Calculated properties

compound, space group, system, functional, remark, result
melt-quenched Ti3SiN4 film of about 10 Å thickness between two fcc Cu(111) crystals, -, "lowest-energy of 3 small models, layers bottom-up, close-packed directions parallel, leads aligned", r²SCAN, this method missed its lab check; a learned potential made the glass, "rigid work of separation at the weakest rigid cut 1.95 J/m2; work of separation with relaxation, at the weakest rigid cut 1.36 J/m2; unrelaxed separation work between the underlying Cu and the Ti3SiN4 2.66 J/m2; rigid-cut work of separation, Ti3SiN4/upper Cu 1.95 J/m2"
the fcc Ir(111) / about 10 Å of melt-quenched Ti2ON / fcc Ir(111) junction, -, "the lowest in energy of 3 small samples, listed from the bottom up, close-packed rows parallel, the two leads aligned", r²SCAN, this method missed its lab check; a learned potential made the glass, "rigid work of separation at the weakest rigid cut 3.79 J/m2; work of separation with relaxation, at the weakest rigid cut 1.99 J/m2; unrelaxed separation work between the underlying Ir and the Ti2ON 5.42 J/m2; rigid-cut work of separation, Ti2ON/upper Ir 5.41 J/m2"
Mo/Mo2O5/Mo sandwich with bcc (110) leads and ~7 Å of melt-quenched Mo2O5, -, "lowest total energy among 3 small samples, stack order bottom → top, close-packed rows aligned parallel", GGA-PBEsol, the same calculation in r2SCAN missed its lab check; a learned potential made the glass; the film has reacted with the leads, "rigid work of separation at the weakest rigid cut 2.71 J/m2; work of separation with relaxation, at the weakest rigid cut 1.39 J/m2; unrelaxed separation work between the underlying Mo and the Mo2O5 9.06 J/m2; rigid-cut work of separation, Mo2O5/upper Mo 6.92 J/m2"
Ru(0001)/a-W2C/Ru(0001) sandwich with a roughly 10 Å melt-quenched W2C layer between hcp Ru electrodes, -, "average of 3 small cells, bottom to top, close-packed directions parallel", r²SCAN, this method missed its lab check; a learned potential made the glass; the film has reacted with the leads, "rigid work of separation at the weakest rigid cut 5.32 J/m2; work of separation with relaxation, at the weakest rigid cut 4.85 J/m2"
NbAl3, I4/mmm, "cleavage on the (001) plane, D022 structure, cut between atomic planes 2.14 Å apart, with Al outermost on one side and Nb and Al on the other", RPBE on rescaled r²SCAN geometries, not checked against measurements, unrelaxed work of separation (both surfaces combined) 4.01 J/m2; rigid-block cohesive strength estimated at the separation of maximum traction in r2SCAN 26.3 GPa
Ru(0001)/a-Ta3SiN2/Ru(0001) sandwich with a roughly 10 Å melt-quenched Ta3SiN2 layer between hcp Ru electrodes, -, "lowest total energy among 3 small samples, stack order bottom → top, close-packed rows aligned parallel", r²SCAN, this method missed its lab check; a learned potential made the glass, "rigid work of separation at the weakest rigid cut 4.68 J/m2; work of separation with relaxation, at the weakest rigid cut 4.27 J/m2; unrelaxed separation work between the underlying Ru and the Ta3SiN2 4.68 J/m2; rigid-cut work of separation, Ta3SiN2/upper Ru 5.14 J/m2"
the CsCl-type RuAl(110) / about 10 Å of melt-quenched Ti2ON / CsCl-type RuAl(110) junction, -, "mean of 3 small samples, listed from the bottom up, close-packed rows parallel", r²SCAN, this method missed its lab check; a learned potential made the glass; the film is partly ordered, "rigid work of separation at the weakest rigid cut 3.69 J/m2; work of separation with relaxation, at the weakest rigid cut 1.66 J/m2"
tantalum nitride, "Fm-3m, #225", "cleavage fracture on (100) planes, tantalum and nitrogen in the top layer of each fracture surface, split between planes spaced 2.20 Å apart", r²SCAN+rVV10 on r²SCAN geometries, "not checked against measurements; in r2SCAN the structure is unstable, or nearly so, even before it's strained; r2SCAN probably overstates the clean faces' magnetism", unrelaxed work of separation (both surfaces combined) 4.45 J/m2; rigid-block cohesive strength estimated at the separation of maximum traction in r2SCAN 38.9 GPa
melt-quenched TiN film of about 10 Å thickness between two fcc Ir(111) crystals, -, "lowest-energy of 3 small models, layers bottom-up, close-packed directions parallel, leads aligned", r²SCAN, this method missed its lab check; a learned potential made the glass; the film is partly ordered, "rigid work of separation at the weakest rigid cut 4.12 J/m2; work of separation with relaxation, at the weakest rigid cut 3.85 J/m2; unrelaxed separation work between the underlying Ir and the TiN 4.54 J/m2; rigid-cut work of separation, TiN/upper Ir 5.11 J/m2"
zirconium carbide, "Fm-3m, #225", "cleavage fracture on (111) planes, cleaved between atomic layers 1.36 Å apart, one surface Zr-terminated and the other C-terminated", r²SCAN+rVV10 on r²SCAN geometries, not checked against measurements; r2SCAN probably overstates the clean faces' magnetism, unrelaxed work of separation (both surfaces combined) 10.94 J/m2; rigid-block cohesive strength estimated at the separation of maximum traction in r2SCAN 67.9 GPa
W/W2C/W sandwich with bcc (110) leads and ~10 Å of melt-quenched W2C, -, "lowest total energy among 3 small samples, stack order bottom → top, close-packed rows aligned parallel", r²SCAN, this method missed its lab check; a learned potential made the glass; the film has reacted with the leads, "rigid work of separation at the weakest rigid cut 5.83 J/m2; work of separation with relaxation, at the weakest rigid cut 4.71 J/m2; unrelaxed separation work between the underlying W and the W2C 6.85 J/m2; rigid-cut work of separation, W2C/upper W 5.83 J/m2"